Simulation summary

Crystal; Symmetry; Case; Functional; Result
CoCuAl₂; Imm2, #44; -; r²SCAN; "v_t (polycrystal) 3.046 km/s; θ_D from the mean sound velocity 442.9 K"
Sc2Ni2Si; Immm; -2.25% biaxial strain in the (001) plane; SevenNet-l3i5 (machine-learned potential); average volume per atom 15.2 Å^3/atom